DFT results

[r2SCAN+rVV10] amorphous SiO2 with 4.1 OH per 100 Å² of surface, reaction Mo(CO)6 → Mo(CO)5* + CO at a full inhibitor layer of butanoic acid (bound by nPrCOOH + OH* → C4H7O2* + H2O; 3.4 per nm²), less one molecule per cell,, 1.45 nm² cell (remark: one patch of a glass that a learned potential made; the slab has a lower form): Mo–O distance between the reacting atoms in the transition state = 2.70 Å, Mo–C distance between the reacting atoms in the transition state = 2.76 Å
[r2SCAN+rVV10] amorphous Al2O3 with 7.2 OH per 100 Å² of surface, reaction MoCl5 → MoCl4* + Cl* at a full inhibitor layer of hexafluoroacetylacetone (enol) (bound by Hhfac + OH* → C5HO2F6* + H2O; 2.7 per nm²), 1.11 nm² cell (remark: an unconfirmed saddle; one patch of a glass that a learned potential made; the slab has a lower form): Mo–O distance between the reacting atoms in the transition state = 2.06 Å, Cl–Al distance between the reacting atoms in the transition state = 2.26 Å, Mo–Cl distance between the reacting atoms in the transition state = 2.53 Å, O–Al distance between the reacting atoms in the transition state = 2.35 Å
[r2SCAN+rVV10] a-Si3N4 slab terminated by NH2 (4.3 nm⁻²) and NH (4.3 nm⁻²), reaction [C4H7O2]* + MoO2Cl2 → Cl* + [C4H7O2]MoO2Cl at a full inhibitor layer of butanoic acid (bound by nPrCOOH + NH2* → C4H7O2* + NH3; 4.3 per nm²), less one molecule per cell,, 1.16 nm² cell (remark: an unconfirmed saddle; one patch of a glass that a learned potential made; the slab has a lower form): Mo–O distance between the reacting atoms in the transition state = 2.11 Å, Cl–Si distance between the reacting atoms in the transition state = 2.17 Å, Mo–Cl distance between the reacting atoms in the transition state = 2.91 Å, O–Si distance between the reacting atoms in the transition state = 2.28 Å
[r2SCAN+rVV10] bare Mo(110) slab, reaction MoO2(acac)2 → MoO(acac)2* + O* (MoO2(acac)2 = bis(acetylacetonato)dioxomolybdenum) at a full inhibitor layer of acetic acid (bound by AcOH → C2H3O* + O* + ½ H2; 3.9 per nm²), 1.54 nm² cell: smaller reactive Mo-O separation at the transition state = 2.04 Å, TS Mo···O distance, longer reacting contact = 2.65 Å
[r2SCAN+rVV10] bare TiN(100) surface, reaction [C5H7O2]* + MoOF4 → F* + [C5H7O2]MoOF3* at a full inhibitor layer of acetylacetone (enol) (bound by Hacac → C5H7O2* + ½ H2; 3.4 per nm²), 1.78 nm² cell: Mo–O distance between the reacting atoms in the transition state = 2.14 Å, F–Ti distance between the reacting atoms in the transition state = 1.84 Å, Mo–F distance between the reacting atoms in the transition state = 2.85 Å